Task: estimate the r2SCAN+rVV10 result for the reaction N-H* + HfCl4 → N-HfCl3* + HCl (first ligand exchange) on NH2/NH-terminated β-Si3N4(0001) (6.0 NH2 nm⁻², 6.0 NH nm⁻²) (cell cross-section 1.50 nm² parallel to the surface) (remark: this method missed its lab check on barriers; a higher saddle may lie on the way; a lower path may exist; the path ends above the lowest product, and the step's own rise may be far lower).
Answer: energetic span of the reaction path, desorption included (largest rise from any state to a later one) 1.14 eV

Task: estimate the r2SCAN+rVV10 result for the reaction Si-H* + Al(OiPr)3 → Si-Al(OiPr)2* + iPrOH (ligand exchange on a hydrogen-ended surface) on Si(100)-(2×1):H (one H per dimer atom) (calculated in a cell of 1.18 square nanometers) (remark: not checked against measurements).
Answer: overall barrier for reaction and desorption, taken as the largest uphill energy difference from any earlier to any later state 1.37 eV